Sr3AlWN5 in C2/m | r2SCAN meta-GGA | formation enthalpy -1.23 eV/atom
SrFeVO5 in C2/c | HSE06 hybrid DFT | average altermagnetic spin splitting (HSE06) 0.033 eV
Ni<sub>2</sub>PdCu in P4/mmm, tetragonal, double counting: fixed, bands: r2scan, kelvin: 600 | r²SCAN+DMFT at 600 K with a fixed double counting, paramagnetic | DMFT gap in the paramagnetic phase 0.0 eV | largest persistent on-site moment along one axis in the paramagnetic DMFT solution 0.33 μB | maximum DMFT instantaneous local moment √⟨m_z²⟩ 1.00 μB
Rh2GaB in P-3m1 | r2SCAN meta-GGA | cell volume per atom 12.6 A^3/atom
Li<sub>11</sub>MgFe<sub>12</sub>Se<sub>12</sub>S<sub>12</sub> in P1, triclinic | r²SCAN+rVV10 | maximum local magnetic moment 3.46 μB | μ_0M_s 0.01 T | spin polarization ratio at the Fermi energy (absolute value) 56 % | energy of the lowest non-ferromagnetic order relative to the ferromagnetic state -406 meV per magnetic atom
Cr2SnSe5 in Pnna | r²SCAN+rVV10 | maximum local magnetic moment 2.84 μB | μ_0M_s 0.00 T | energy of the lowest non-ferromagnetic order relative to the ferromagnetic state -29.8 meV per magnetic atom
Ga<sub>2</sub>SnVO<sub>4</sub> in P-1, triclinic | r²SCAN+U+rVV10 | computed bandgap 0.00 eV
V<sub>4</sub>Si in R-3c, rhombohedral | r2SCAN meta-GGA | cell volume per atom 12.9 A^3/atom
MnGa3As4 in I-42m | r2SCAN meta-GGA | formation enthalpy -0.35 eV/atom
AgCuCdGeSe<sub>4</sub> in I-4, tetragonal | r²SCAN+rVV10 | theoretical density 5.75 g/cm³ | E<sub>hull</sub> (compound itself excluded from the hull) 13 meV/atom | energy of cohesion 3.31 eV/atom
FeIn2Se3S in P1 | r²SCAN+rVV10 | cell volume per atom 25.1 A^3/atom
IrZnGa in C2/c, monoclinic | r²SCAN+rVV10 | modulus of rigidity 75 GPa | elastic modulus 199 GPa
Ca2MgZnAs2Cl2 in R3m | HSE06 hybrid DFT | computed bandgap 2.18 eV
Co4Ni in P21/m | PBEsol+DMFT at 600 K with a fixed double counting | magnetic-ion share of the DMFT DOS at the gap edge where that share is smaller (0 if gapless or if a wide band sets the gap) 0.00 %
LiZn<sub>3</sub>PN<sub>4</sub> in P-43m, cubic | r2SCAN meta-GGA | incompressibility 187 GPa
Rb<sub>7</sub>Li<sub>5</sub>Cd<sub>3</sub>Mn<sub>2</sub>Fe<sub>2</sub>S<sub>14</sub> in Cm, monoclinic | r²SCAN+rVV10 | maximum local magnetic moment 3.98 μB | μ_0M_s 0.00 T | energy of the lowest non-ferromagnetic order relative to the ferromagnetic state -268 meV per magnetic atom